Computed values

GaAl₃BAs₅ (space group No. 160), ordered R3m structure with 29% unlike-atom pairs | PET-MAD-S 1.6+D3(BJ) (machine-learned potential) | energy relative to the R3m order with 14% unlike pairs 10.95 meV/atom
Mg₃Hg₄Se₇ (space group No. 160), ordered R3m structure with 43% unlike-atom pairs | SevenNet-0 (machine-learned potential) | energy relative to the R3m order with 14% unlike pairs 9.921 meV/atom
ordered CdS₀.₂Se₀.₂Te₀.₆ (space group No. 160), ordered R3m structure with 21% unlike-atom pairs | PBEsol | energy relative to the R3m order with 14% unlike pairs 0.500 meV/atom